Simulation summary

We ran PET-OMAD-S (machine-learned potential) on sodium lithium indium phosphide (Na₂LiInP₂) (P4̄m2, No. 115) and found that its cell volume per atom is 20.3 Å³ per atom. We ran PBEsol on MnPb₄S₂Te₃ (C2/m, No. 12) (+1% (001) biaxial strain) and found that its cell volume per atom is 28.7 Å³ per atom.